Calculations on diffusion of the pair of substitutional Si and a vacancy on Al sites along the Σ3 (111)[1-10] symmetric tilt grain boundary in CsCl-type RhAl with PBEsol (remark: not checked against measurements) yield a segregation energy relative to the same defect in bulk RhAl (negative = favourable) of -1.38 eV.